Simulation summary

According to HSE06-D3(BJ)//r2SCAN+rVV10, tetrakis(dimethylamido)zirconium adsorbed on a full inhibitor layer of bis(dimethylamino)dimethylsilane (bound by SiMe2(NMe2)2 + H* → SiC4H12N* + C2H7N; 2.1 per nm²), less one molecule per cell, on non-crystalline SiO2 with 4.1 surface OH groups per square nanometer (slab cell with a surface area of 1.45 nm²) (remark: not checked against measurements; one patch of a glass that a learned potential made; the reference layer relaxed to a lower form; the slab has a lower form) has an energy of molecular adsorption, with negative values meaning bound of -0.92 eV.